* Hf1 Se2 Te2 V1 (Pm, monoclinic): PBE+D3(BJ) lattice constant a 6.287 angstrom, b lattice parameter 3.630 angstrom, lattice constant c 6.292 angstrom, ρ$_{calc}$ 7.429 g cm⁻³, mean NN distance 2.616 angstrom, conventional unit cell angle β 90.27 deg
* C14 ScFe2 (P63/mmc), Cu substituting for Fe (site 1 of 2), 4.17% Cu: PBEsol lattice constant a 4.818 angstrom, lattice constant c 7.963 angstrom, mean dopant-site bond length (CN = 6) 2.476 angstrom, lattice volume change on a per-atom basis 0.272 %